{"formula": "B3AlP3As", "sg": "Pmm2", "xc": "PET-MAD-S 1.6 (machine-learned potential)", "formation energy [eV/atom]": -0.3}
{"formula": "SnAl5Rh2Y6Ge4", "sg": "Amm2", "xc": "r²SCAN+D3(BJ)", "formation energy [eV/atom]": -1.0}
{"formula": "SnCdAg2S4", "sg": "Ama2", "xc": "DFT (r2SCAN)", "formation energy [eV/atom]": -0.5, "measured": "SnCdAg2S4 (phase not stated): formation enthalpy = -383.3 kJ/mol (298 K)"}
{"formula": "Co4Fe2PtNi3", "sg": "P4mm", "xc": "DFT (PBEsol)", "formation energy [eV/atom]": 0.0}
{"formula": "SnGe3SSe3", "sg": "Cm", "xc": "PET-OMat-S (machine-learned potential)", "formation energy [eV/atom]": -0.3}
{"formula": "ReWMoTaSe8", "sg": "Pmm2", "xc": "PET-OMat-S (machine-learned potential)", "remark": "doubtful: it includes the strain energy of another functional's geometry", "formation energy [eV/atom]": -0.5}
{"formula": "Hf2NbSiC4", "sg": "P3m1", "xc": "DFT (PBEsol)", "formation energy [eV/atom]": -0.1}
{"formula": "Co2PdPt2Mn", "sg": "P4mm", "xc": "r²SCAN+rVV10", "remark": "doubtful", "formation energy [eV/atom]": -0.2}
{"formula": "Sc2MgSiO6", "sg": "R-3", "xc": "OFR2", "formation energy [eV/atom]": -3.1}
{"formula": "Ru2Ni", "sg": "C2/m", "xc": "DFT (r2SCAN)", "formation energy [eV/atom]": 0.2}
{"formula": "AuZrF6", "sg": "Fm-3m", "xc": "PET-MAD-S 1.6 (machine-learned potential)", "formation energy [eV/atom]": -2.7}
{"formula": "hexagonal GaInO3", "xc": "hybrid DFT (HSE06)", "formation energy [eV/atom]": -1.8}
{"formula": "Ag2Sb2MnSe6", "sg": "C2", "case": "C2 ordered phase, 44% dissimilar pairs", "xc": "vdW-DF2", "remark": "doubtful: it includes the strain energy of another functional's geometry", "formation energy [eV/atom]": -0.1}
{"formula": "In2NP", "sg": "P3m1", "xc": "DFT (r2SCAN)", "formation energy [eV/atom]": -0.1}
{"formula": "Cu3AgMo2Ta2", "sg": "P4mm", "xc": "DFT (r2SCAN)", "formation energy [eV/atom]": 0.2}
{"formula": "Nb2PbLi2O7", "sg": "I4/mmm", "xc": "DFT (PBEsol)", "formation energy [eV/atom]": -2.4}